Calculated properties

We ran DFT-r2SCAN on trigonal ILaNiO6 (P312, No. 149) and found that its average volume per atom is 13.4 Å³/atom. When monoclinic F2NaO2U (P2_1/c, No. 14) is calculated with r2SCAN+U shifted to the HSE06 gap, the n∞ is 1.77, the electronic dielectric constant is 3.15, the index of refraction at 589 nm is 1.81, the long-wavelength birefringence is 0.132, the birefringence at 589 nm is 0.145 and the reciprocal dispersive power is 31.